First-principles data

| Compound | Symmetry | Case | Method | Result |
|---|---|---|---|---|
| cubic ordered In$_{0.75}$Al$_{0.25}$P | P$\bar{4}$3m, cubic | (001) in-plane biaxial strain of -1.2% | SevenNet-0 (machine-learned potential) | energy relative to the unstrained cell 2.122 meV/atom; mean in-plane stress, positive in tension -1.145 GPa |
| Li2CdSiS4 | I-4 | -1% uniaxial strain along [001] | PBE | volume 21.2 Å³ per atom |
| GaBN2 | P3m1 | +1.6% biaxial strain in the (0001) plane | HSE06@PBE | calculated band gap 4.50 eV |
| tetragonal Cd$_2$PtZn | P4/mmm, tetragonal | (001) in-plane biaxial strain of -1.2% | PBEsol | strain normal to the (001) plane 1.329 % |